Calculated properties

Q: What does r²SCAN give for LaPb2F11 (Ibam)?
A: The mean Bader basin volume (Pb) is 12.4 Å³, the mean Bader basin volume (La) is 17.8 Å³ and the mean Bader basin volume (F) is 15.3 Å³.

Task: estimate the r2SCAN+U result for PuYCsBr6 (P-31c).
Answer: mean Bader basin volume (Cs) 41.1 Å³, mean Bader basin volume (Y) 15.0 Å³, mean Bader basin volume (Pu) 25.4 Å³ and mean Bader basin volume (Br) 43.5 Å³

Q: What does r²SCAN give for Ga4Ag5Sr2 (Fmmm)?
A: The mean Bader basin volume (Sr) is 20.3 Å³, the mean Bader basin volume (Ag) is 23.6 Å³ and the mean Bader basin volume (Ga) is 20.2 Å³.

Q: What does r²SCAN give for Ir3Te2Se4 (C2/m)?
A: The mean Bader basin volume (Ir) is 18.7 Å³, the mean Bader basin volume (Te) is 23.8 Å³ and the mean Bader basin volume (Se) is 20.9 Å³.

Q: What does r2SCAN+rVV10 give for TaS3 (C2/m)?
A: The mean Bader basin volume (Ta) is 11.6 Å³ and the mean Bader basin volume (S) is 22.2 Å³.

Q: What does r²SCAN give for PdScAs (P-62m)?
A: The mean Bader basin volume (Sc) is 11.0 Å³, the mean Bader basin volume (Pd) is 19.3 Å³ and the mean Bader basin volume (As) is 21.1 Å³.

Q: What does r²SCAN give for IrCo5 (Cmmm)?
A: The mean Bader basin volume (Co) is 10.6 Å³ and the mean Bader basin volume (Ir) is 16.9 Å³.

Task: estimate the r²SCAN result for ZnSeO4·H2O (C2/c).
Answer: mean Bader basin volume (Zn) 8.8 Å³, mean Bader basin volume (H) 1.7 Å³, mean Bader basin volume (Se) 8.1 Å³ and mean Bader basin volume (O) 15.2 Å³